{"formula": "yttrium indium gallium nitride (YInGaN3)", "case": "(100)-oriented film, about 11 Å thick (on the ordered crystal's own axes), with As for the outermost N", "xc": "r2SCAN", "work function [eV]": 5.37}
{"formula": "yttrium copper arsenide (YCu4As2)", "sg": "P4_2/mnm", "case": "(100) face, 11.0 Å film", "xc": "r2SCAN", "surface energy [J/m²]": 1.06}